DFT results

CaCoIn (Pnma) by PBEsol → bulk elastic modulus 69 GPa
F5 La1 Sr1 (P4/mmm) by RPA@r2SCAN (remark: doubtful: it includes the strain energy of another functional's geometry) → enthalpy of formation -4.19 eV per atom
Se6 Sn2 Te1 (P-31m), at the lattice parameters of Sn2TeS6 by r2SCAN+D3(BJ) → ⟨dNN⟩ 2.685 angstrom, mean distance d_avg of the 3 nearest atoms from the Se site 2.698 angstrom
Zr4VB3N2 (R-3m), on the lattice of Zr4VC3N2 by r2SCAN → N(E) within ~0.2 eV of EF 0.244 states/eV per atom
Nd2CuO4 (I4/mmm) by HSE06 (remark: doubtful: the run may have ended in a false, metastable or unconverged electronic or spin state) → computed VBM–CBM gap 0.00 eV
Bi1 Se4 V1 (C2/m), at the lattice parameters of BiTaSe4 by BEEF-vdW → N(E) within ~0.2 eV of EF 0.735 states/eV per atom, spin polarization near the Fermi level 50.58 %, maximum atom-resolved spin moment 0.879 Bohr magnetons
Hf3 O12 Ru1 Sr4 (P4/mmm) by PBEsol (remark: doubtful) → atomic volume 13.3 Å3/atom
CFC-13 (Cmc2_1), at a pressure of 3 GPa by DD-r2SCANH → computed Eg (direct) 11.90 eV
Co1 Ir1 Re6 (P4/mmm) by OFR2 (remark: doubtful: it includes the strain energy of another functional's geometry) → enthalpy of formation -0.03 eV per atom
Au1 Ba4 Pt2 Zn1 (P-6m2), biaxial ε∥ = +0.8%, (11-20) plane by r2SCAN+SOC → computed VBM–CBM gap 0.00 eV
Zr4N (Pm-3m) by WC → enthalpy of formation -0.81 eV per atom
ordered Mg0.6Hg0.4Se (I-4m2), biaxial ε∥ = -0.75%, (001) plane by HSE06 → a-axis lattice constant 4.253 angstrom, c 30.33 angstrom, volumetric mass density 5.260 g/cc, ⟨dNN⟩ 2.602 angstrom, shortest Se nearest-neighbour distance 2.572 angstrom, longest Se–neighbour distance in the first coordination sphere 2.666 angstrom